DFT results

At the r²SCAN level, MgO shows an electronic contribution to the dielectric constant of 3.00, an ionic dielectric constant of 6.76, a refractive index (RI) of 1.73, a birefringence of 0.000, a sub-gap reflectivity R of 0.072 and an electronic polarizability volume of 1.77 Å³ per formula unit. Experimentally, MgO (Fm-3m) has an electronic permittivity of 3.01 (single crystal, two-oscillator Lorentz fit, IR reflectance dispersion analysis) and a refractive index of 1.7 (infrared material).